- Na2CdGe2Se6 in Cc, on the r2SCAN+rVV10 structure: evGW0 calculated smallest valence-to-conduction band separation at the same k-point 3.19 eV